compound	space group	case	theory	remark	result
trigonal Ca3LaZn8	P3	-	HSE06	-	density of states within about 0.4 eV of the Fermi level 0.395 states/eV per atom
hexagonal FrYPo2	P63/mmc	I_Po, with 25% iodine	HSE06	doubtful	computed widest gap near the Fermi level 1.237 eV; net spin moment of the cell 0.250 μB; largest spin moment on one atom 0.135 μB
Zr4ZnInC2	P-6m2	-	PBEsol	-	lowest optical phonon at the zone centre (negative if imaginary) 46.25 cm⁻¹
SrSn4	C2/c	-	LAK	-	density of states within about 0.4 eV of the Fermi level 0.437 states/eV per atom
tetragonal Zr5Ti4Ir4	I4/m	(110) surface plane, thickness t = 22.4 Å	r²SCAN	-	mean distance to the nearest neighbour 2.634 Å; distance between the film's outermost nuclei 21.84 Å; shortest distance between two atoms 2.525 Å
tetragonal In3S4	I41/amd	Al_In (4-fold site), site fraction 1/12	r²SCAN+rVV10	-	density of states within about 0.4 eV of the Fermi level 0.225 states/eV per atom
tetragonal TaNb2MoCo12	I4mm	Mo_Nb× (site 1 of 2), 32-atom cell, chemical potentials of the pure elements	PET-OMat-S (machine-learned potential)	-	defect formation energy 0.58 eV
Pd4Te	Fdd2	(100) surface, 9.6 Å film	PBEsol	-	work function 4.82 eV
LaNiGa	P63/mmc	neutral Ni vacancy, 24-atom cell	r²SCAN	-	mean outward shift of the defect site's first shell of neighbours 0.172 Å; largest shift of a host atom 0.172 Å
monoclinic In3Al2P4Sb	Cm	V_Al× (next to 1 P and 3 Sb), 30-atom cell, chemical potentials of the pure elements	r²SCAN	-	defect formation energy 2.91 eV
orthorhombic CoPd2Cu3Sn2	Pmmm	-	PBEsol+DMFT	-	largest lasting moment of a d shell in the paramagnet 0.929 μB; largest instantaneous moment of a d shell 1.572 μB; mass enhancement of the quasiparticles 1.961
tetragonal Fe2RhPd9	P4/mmm	-	PBEsol	-	density of states within about 0.4 eV of the Fermi level 1.224 states/eV per atom; spin polarisation near the Fermi level -16.72 %; largest spin moment on one atom 3.320 μB